Simulation summary

monoclinic hafnium(IV) oxide (P2₁/c), La_Hf-S_O, charge +1, on the O site with 3 Hf at 2.04 to 2.14 Å
functional: r2SCAN
remark: such values missed their lab check
oxygen 1s initial-state core-level shift (CLS) in binding energy with respect to the pristine crystal, for the one atom with the lower value among 2 inequivalent types 2.4 Å from the center of the defect: 0.05 eV
initial-state ΔE_B(O 1s) w.r.t. perfect crystal (one atom at r = 2.4 Å from defect center, higher-valued of 2 site types at this r): 0.13 eV
defect-induced change in the 1s binding energy of one oxygen atom 2.6 Å from the center of the defect (initial-state model, relative to the perfect crystal): 0.09 eV
defect-induced change in the 1s binding energy of one oxygen atom 2.8 Å from the center of the defect (initial-state model, relative to the perfect crystal): 0.28 eV
oxygen 1s initial-state core-level shift (CLS) in binding energy with respect to the pristine crystal, for the one atom with the lower value among 2 inequivalent types 2.9 Å from the center of the defect: -0.16 eV
initial-state ΔE_B(O 1s) w.r.t. perfect crystal (one atom at r = 2.9 Å from defect center, higher-valued of 2 site types at this r): 2.62 eV